Compound & System & Functional & Remark & Result \\
\hline
surface reaction Ru(CH₂CHCHCH₂)(CO)₃(ads) → Ru(CH₂CHCHCH₂)(CO)₂(ads) + CO(ads) on NH-covered Ru(0001) (7.5 NH per nm²) & lateral cell area: 1.59 nm² & harmonic transition-state theory on r²SCAN+rVV10//rev-vdW-DF2 & the same calculation in rev-vdW-DF2 missed its lab check on clean surfaces' barriers; a ligand is bound by another atom than usual; the layer has a lower arrangement that the search missed; may be too fast, as any rise to the separated fragments isn't counted & log10 kf(200 °C) in s⁻¹ 11.6; log10 kf(300 °C) in s⁻¹ 11.9; log10 kf(400 °C) in s⁻¹ 12.1 \\
diffusion of the pair of substitutional Ru and a vacancy on Rh sites along the Σ3 (111)[1-10] symmetric tilt grain boundary in CsCl-type RhAl & - & DFT-r2SCAN & not checked against measurements & defect segregation energy, E_seg, from the RhAl bulk to the boundary (negative for attraction) -0.06 eV \\